When a surface Ti atom (bonded to 5 N, and to Si of the adsorbate; level with the adsorbate-free surface's top heavy atom) beside the adsorbed product of the step SiH3(NiPr2) → SiH3* + NiPr2* on clean TiN(100) surface (adsorbate coverage of 0.86 per nm²) is calculated with r²SCAN ΔSCF on r²SCAN+rVV10 geometries (remark: its lab check passed, but had no case like this; the product may have lower forms), the Ti 2p3/2 core-level shift with respect to the substrate line is 0.17 eV, the initial-state Ti 2p3/2 chemical shift referenced to the substrate signal is 0.17 eV and the Ti 2p3/2 final-state shift vs. the substrate line is 0.00 eV.

When a Ti atom (in Cl3Ti; bonded to 3 Cl, and to O of the surface) of the adsorbed product of the step O-H* + TiCl4 → O-TiCl3* + HCl on Si0.5Ge0.5(100) with all dimers as OH–Si–Ge–H, alternating in orientation along the row (adsorbate coverage of 0.82 per nm²) is calculated with PBEsol ΔSCF on r²SCAN+rVV10 geometries (remark: not checked against measurements; one random arrangement of the alloy; the product may have lower forms; less sure, as electrons probably drifted into a level that the hole pulls down; less sure for a transition metal in a compound), the titanium 2p3/2 core-electron binding energy shift (ΔCEBE) from Ti bonded to 4 Cl in gaseous TiCl4 is -3.55 eV.